Simulation summary

Calculations on [Co(OH)(H2O)5]²⁺(aq) (singlet octahedral complex) with B3LYP-D4/C-PCM with 12 explicit outer waters yield a mean Co–OH bond distance of 1.878 angstrom, an average cobalt–water bond length of 1.932 angstrom, a ⟨nHB⟩ donated to outer-shell waters of 10.5 and an average number of hydrogen bonds accepted from outer-sphere water molecules of 2.5.

With B3LYP-D4/C-PCM with 12 explicit outer waters, we obtain for [Co(OH)3(H2O)3]⁰(aq) (singlet octahedral complex) a mean Co–OH bond distance of 1.884 angstrom, an average cobalt–water bond length of 1.981 angstrom, a ⟨nHB⟩ donated to outer-shell waters of 6.5 and an average number of hydrogen bonds accepted from outer-sphere water molecules of 6.